Simulation summary

Within optB86b-vdW on r2SCAN geometries, dissolved Mo in RhSi [Pnma] (rich limits set by the pure elements or spontaneous vacancies, ignoring other compounds) (remark: the same calculation in r2SCAN missed its lab check; this route is in doubt) is found to have an equilibrium activation energy of diffusion by Rh vacancies, from its most stable site (Rh-rich) of 5.15 eV and an equilibrium activation energy of diffusion by Rh vacancies, from its most stable site (Si-rich) of 3.57 eV.